DFT results

Formula & Case & Method & Remark & Result \\
\hline
amorphous SiO2 film surface with an areal OH density of 4.1/nm² & reaction WF6 → WF5* + F* at a full inhibitor layer of (dimethylamino)trimethylsilane (bound by SiMe3(NMe2) + H* → SiC3H9* + C2H7N; 2.8 per nm²), 1.45 nm² cell, gas at 10 Pa & transition-state theory on ωB97M-V//r2SCAN+rVV10 & not checked against measurements; from a constrained structure, not a true saddle; includes a rearrangement of the surface; one patch of a glass that a learned potential made; the product can fall back, so it assumes a further step that takes 1 s; the slab has a lower form; with estimated vibrations & log10(net TOF / s⁻¹) at 250 °C, without competing reactions -18.0; log10(net TOF / s⁻¹) at 400 °C, without competing reactions -17.2; log10(net TOF / s⁻¹) at 550 °C, without competing reactions -16.7 \\
amorphous Ta2O5 with 4.7 OH per nm² & reaction [C5H13O2Si]* + Ru(tmm)(CO)3 → [C5H13O2Si]Ru(tmm)(CO)2* + CO (Ru(tmm)(CO)3 = tricarbonyl(trimethylenemethane)ruthenium) at a full inhibitor layer of trimethoxy(propyl)silane (bound by Si(nPr)(OMe)3 + H* → SiC5H13O2* + CH4O; 1.6 per nm²), 1.27 nm² cell, gas at 10 Pa & transition-state theory on r2SCAN+rVV10 & not checked against measurements; an unconfirmed saddle; one patch of a glass that a learned potential made; the slab has a lower form; with estimated vibrations & log10(net TOF / s⁻¹) at 150 °C, without competing reactions -15.5; log10(net TOF / s⁻¹) at 250 °C, without competing reactions -12.6; log10(net TOF / s⁻¹) at 350 °C, without competing reactions -10.7 \\
clean (110) surface of tungsten & reaction SiH(NMe2)3 → Si(NMe2)3* + H* (SiH(NMe2)3 = tris(dimethylamino)silane), 1.13 nm² cell, gas at 10 Pa & transition-state theory on rev-vdW-DF2//r2SCAN+rVV10 & this method missed its lab check on sticking probabilities; an upper limit; no saddle was found & log10(net TOF / s⁻¹) at 150 °C, without competing reactions 4.3; log10(net TOF / s⁻¹) at 250 °C, without competing reactions 4.3; log10(net TOF / s⁻¹) at 350 °C, without competing reactions 4.2; log10(net TOF / s⁻¹) at 450 °C, without competing reactions 4.2 \\
bare TiN(100) & reaction C4H9S* → C4H9* + S* at a full inhibitor layer of butanethiol (bound by BuSH → C4H9S* + ½ H2; 5.6 per nm²), 1.78 nm² cell & transition-state theory on r2SCAN+rVV10 & this method missed its lab check on layers' densities and losses; the loss may only thin the layer; the product can fall back, so it assumes a further step that takes 1 s; the products may lie far above their lowest places & log10(net TOF / s⁻¹) at 150 °C, without competing reactions -24.2; log10(net TOF / s⁻¹) at 250 °C, without competing reactions -19.5; log10(net TOF / s⁻¹) at 350 °C, without competing reactions -16.3; log10(net TOF / s⁻¹) at 450 °C, without competing reactions -14.0 \\